{"formula": "amorphous InGaO_x (In/Ga = 1/1)", "case": "O atom (of a hydroxyl; neighbours Ga at 1.83 Å (which has 4 O), In at 2.16 Å (6 O), In at 2.26 Å (7 O); H at 1.110 Å; 1.11 Å from the defect) at interstitial H (charge +1; as a hydroxyl; nearest metals Ga at 2.4 Å, Ga at 2.5 Å, In at 2.6 Å, In at 2.6 Å and In at 2.7 Å), 1 eV smearing, energy calibration from the experimental ZnO peak position", "xc": "r2SCAN with a full core hole", "remark": "not checked against measurements; a learned potential made the glass", "O K-edge XANES peak height (absolute cross section, peak 1 of 3) [Mb]": 1.02, "O K-edge XAS peak cross-section (peak 2 of 3) [Mb]": 0.80, "maximum cross-section of the 3rd of 3 peaks in the O K-edge absorption spectrum [Mb]": 1.39}
{"formula": "amorphous In-Ga-Zn-O (In:Ga:Zn = 5:1:6)", "case": "O atom (neighbours Zn at 1.94 Å (which has 3 O), Zn at 1.98 Å (4 O), Zn at 1.98 Å (4 O), In at 2.16 Å (5 O); 3.17 Å from the defect) at an O vacancy (charge +2; the missing O was bonded to 1 In and 2 Zn; nearest metals In at 2.2 Å, Zn at 2.7 Å, Zn at 2.8 Å, Zn at 2.8 Å and Zn at 3.0 Å), 1 eV smearing, energy calibration from the experimental ZnO peak position", "xc": "r2SCAN with a full core hole", "remark": "not checked against measurements; a learned potential made the glass; includes a lasting rearrangement of the glass", "O K-edge XANES peak height (absolute cross section, peak 1 of 3) [Mb]": 0.98, "O K-edge XAS peak cross-section (peak 2 of 3) [Mb]": 0.99, "maximum cross-section of the 3rd of 3 peaks in the O K-edge absorption spectrum [Mb]": 0.48}
{"formula": "amorphous GaZnO_x (Ga/Zn = 1/5)", "case": "mean spectrum of 56 random O atoms, undefected, smeared by 1 eV, with the energy correction that puts the ZnO peak at its measured position", "xc": "LAK with a full core hole on r2SCAN geometries", "remark": "not checked against measurements; a learned potential made the glass", "O K-edge XANES peak cross-section (only peak) [Mb]": 0.96}
{"formula": "amorphous In-Ga-Zn-O (In:Ga:Zn = 3:2:1)", "case": "O atom (neighbours Ga at 2.08 Å (which has 4 O), In at 2.09 Å (5 O), In at 2.14 Å (5 O), In at 2.50 Å (6 O); 2.47 Å from the defect) at an O vacancy (charge +2; the missing O was bonded to 1 In, 1 Ga and 1 Zn; nearest metals Ga at 2.2 Å, In at 2.5 Å, Zn at 2.6 Å, In at 3.1 Å and Ga at 3.5 Å), 1 eV smearing, energy calibration from the experimental ZnO peak position", "xc": "LAK with a full core hole on r2SCAN geometries", "remark": "not checked against measurements; a learned potential made the glass", "O K-edge XANES peak height (absolute cross section, peak 1 of 3) [Mb]": 1.21, "O K-edge XAS peak cross-section (peak 2 of 3) [Mb]": 0.80, "maximum cross-section of the 3rd of 3 peaks in the O K-edge absorption spectrum [Mb]": 0.40}
{"formula": "amorphous InGaZnO4 with a low mass density of 5.53 g cm⁻³", "case": "mean spectrum of 8 random O atoms, pristine structure from quench run 8, 1 eV line broadening, absolute energy scale set by the measured peak of ZnO", "xc": "LAK with a full core hole on r2SCAN geometries", "remark": "not checked against measurements; a learned potential made the glass", "O K-edge XANES peak cross-section (only peak) [Mb]": 0.93}
{"formula": "amorphous-phase Ga2O3", "case": "O atom (neighbours Ga at 1.85 Å (which has 4 O), Ga at 1.86 Å (4 O), Ga at 1.92 Å (5 O)), pristine structure from quench run 5, 1 eV line broadening, absolute energy scale set by the measured peak of ZnO", "xc": "r2SCAN with a full core hole", "remark": "not checked against measurements; a learned potential made the glass", "O K-edge XANES peak height (absolute cross section, peak 1 of 2) [Mb]": 1.32, "O K-edge XAS peak cross-section (peak 2 of 2) [Mb]": 1.01}
{"formula": "amorphous In-Zn oxide (In:Zn = 1:2)", "case": "O atom (neighbours In at 2.04 Å (which has 5 O), In at 2.10 Å (6 O), In at 2.20 Å (5 O), Zn at 2.40 Å (5 O)), defect-free, quenched sample 4, 1 eV broadening, energy scale calibrated to ZnO's measured peak", "xc": "r2SCAN with half a core hole", "remark": "not checked against measurements; a learned potential made the glass", "O K-edge XANES peak height (absolute cross section, peak 1 of 4) [Mb]": 0.90, "O K-edge XAS peak cross-section (peak 2 of 4) [Mb]": 0.77, "maximum cross-section of the 3rd of 4 peaks in the O K-edge absorption spectrum [Mb]": 0.93, "absolute height of the 4th of 4 oxygen K-edge XAS peaks [Mb]": 0.46}
{"formula": "amorphous In-Ga-Zn-O (In:Ga:Zn = 2:3:1)", "case": "O atom (neighbours Ga at 1.81 Å (which has 4 O), Ga at 1.92 Å (5 O), In at 2.12 Å (6 O)), pristine structure from quench run 1, 1 eV line broadening, absolute energy scale set by the measured peak of ZnO", "xc": "r2SCAN with half a core hole", "remark": "not checked against measurements; a learned potential made the glass", "O K-edge XANES peak height (absolute cross section, peak 1 of 2) [Mb]": 1.18, "O K-edge XAS peak cross-section (peak 2 of 2) [Mb]": 0.45}
{"formula": "amorphous Ga-Zn oxide (Ga:Zn = 2:1)", "case": "mean spectrum of 8 random O atoms, defect-free, quenched sample 3, 1 eV broadening, energy scale calibrated to ZnO's measured peak", "xc": "r2SCAN with half a core hole", "remark": "not checked against measurements; a learned potential made the glass", "O K-edge XANES peak cross-section (only peak) [Mb]": 1.12}
{"formula": "amorphous InGaO_x (In/Ga = 2/1)", "case": "O atom (neighbours In at 2.07 Å (which has 5 O), In at 2.08 Å (5 O), In at 2.11 Å (6 O)), pristine structure from quench run 6, 1 eV line broadening, absolute energy scale set by the measured peak of ZnO", "xc": "r2SCAN with half a core hole", "remark": "not checked against measurements; a learned potential made the glass", "O K-edge XANES peak height (absolute cross section, peak 1 of 4) [Mb]": 1.36, "O K-edge XAS peak cross-section (peak 2 of 4) [Mb]": 0.78, "maximum cross-section of the 3rd of 4 peaks in the O K-edge absorption spectrum [Mb]": 0.51, "absolute height of the 4th of 4 oxygen K-edge XAS peaks [Mb]": 0.52}
{"formula": "amorphous In-Ga oxide (In:Ga = 1:2)", "case": "O atom (neighbours Ga at 1.89 Å (which has 5 O), Ga at 1.91 Å (5 O), In at 2.20 Å (6 O)), defect-free, quenched sample 3, 1 eV broadening, energy scale calibrated to ZnO's measured peak", "xc": "r2SCAN with half a core hole", "remark": "not checked against measurements; a learned potential made the glass", "O K-edge XANES peak height (absolute cross section, peak 1 of 4) [Mb]": 1.22, "O K-edge XAS peak cross-section (peak 2 of 4) [Mb]": 1.03, "maximum cross-section of the 3rd of 4 peaks in the O K-edge absorption spectrum [Mb]": 0.82, "absolute height of the 4th of 4 oxygen K-edge XAS peaks [Mb]": 0.57}
{"formula": "amorphous Ga-Zn oxide (Ga:Zn = 1:2)", "case": "O atom (of a hydroxyl; neighbours Zn at 1.96 Å (which has 4 O), Zn at 2.02 Å (4 O), Zn at 2.27 Å (4 O); H at 0.990 Å; 0.99 Å from the defect) at interstitial H (charge +1; as a hydroxyl; nearest metals Zn at 2.3 Å, Zn at 2.5 Å, Ga at 2.6 Å, Zn at 2.8 Å and Ga at 2.9 Å), 1 eV broadening, energy scale calibrated to ZnO's measured peak", "xc": "r2SCAN with a full core hole", "remark": "not checked against measurements; a learned potential made the glass; includes a lasting rearrangement of the glass", "O K-edge XANES peak cross-section (only peak) [Mb]": 1.55}
{"formula": "amorphous In-Ga-Zn-O (In:Ga:Zn = 2:1:3)", "case": "O atom (neighbours Zn at 1.92 Å (which has 4 O), In at 2.04 Å (5 O), In at 2.06 Å (6 O)), pristine structure from quench run 1, 1 eV line broadening, absolute energy scale set by the measured peak of ZnO", "xc": "r2SCAN with half a core hole", "remark": "not checked against measurements; a learned potential made the glass", "O K-edge XANES peak height (absolute cross section, peak 1 of 3) [Mb]": 0.71, "O K-edge XAS peak cross-section (peak 2 of 3) [Mb]": 0.66, "maximum cross-section of the 3rd of 3 peaks in the O K-edge absorption spectrum [Mb]": 1.09}
{"formula": "amorphous In-Ga-Zn oxide (In:Ga:Zn = 4:2:3)", "case": "O atom (neighbours In at 2.11 Å (which has 5 O), In at 2.11 Å (5 O), In at 2.12 Å (5 O); 2.59 Å from the defect) at an O vacancy (charge +2; the missing O was bonded to 4 In; nearest metals In at 2.3 Å, In at 2.5 Å, In at 2.6 Å, Zn at 3.2 Å and In at 3.4 Å), 1 eV broadening, energy scale calibrated to ZnO's measured peak", "xc": "r2SCAN with a full core hole", "remark": "not checked against measurements; a learned potential made the glass", "O K-edge XANES peak height (absolute cross section, peak 1 of 3) [Mb]": 1.14, "O K-edge XAS peak cross-section (peak 2 of 3) [Mb]": 0.82, "maximum cross-section of the 3rd of 3 peaks in the O K-edge absorption spectrum [Mb]": 0.70}
{"formula": "amorphous GaZnO_x (Ga/Zn = 1/1)", "case": "O atom (neighbours Ga at 1.84 Å (which has 4 O), Zn at 1.92 Å (4 O), Zn at 2.01 Å (4 O)), pristine structure from quench run 6, 1 eV line broadening, absolute energy scale set by the measured peak of ZnO", "xc": "r2SCAN with a full core hole", "remark": "not checked against measurements; a learned potential made the glass", "O K-edge XANES peak height (absolute cross section, peak 1 of 2) [Mb]": 0.89, "O K-edge XAS peak cross-section (peak 2 of 2) [Mb]": 1.13}
{"formula": "amorphous GaZnO_x (Ga/Zn = 5/1)", "case": "O atom (neighbours Ga at 1.81 Å (which has 4 O), Ga at 1.83 Å (4 O), Zn at 2.08 Å (5 O); 2.68 Å from the defect) at an O vacancy (charge 0; the missing O was bonded to 3 Ga; nearest metals Ga at 1.6 Å, Ga at 1.7 Å, Ga at 2.3 Å, Ga at 3.2 Å and Ga at 3.3 Å), 1 eV smearing, energy calibration from the experimental ZnO peak position", "xc": "r2SCAN with half a core hole", "remark": "not checked against measurements; a learned potential made the glass; includes a lasting rearrangement of the glass", "O K-edge XANES peak height (absolute cross section, peak 1 of 5) [Mb]": 0.90, "O K-edge XAS peak cross-section (peak 2 of 5) [Mb]": 0.88, "maximum cross-section of the 3rd of 5 peaks in the O K-edge absorption spectrum [Mb]": 0.73, "absolute height of the 4th of 5 oxygen K-edge XAS peaks [Mb]": 0.64, "absolute height of the 5th of 5 oxygen K-edge XAS peaks [Mb]": 0.58}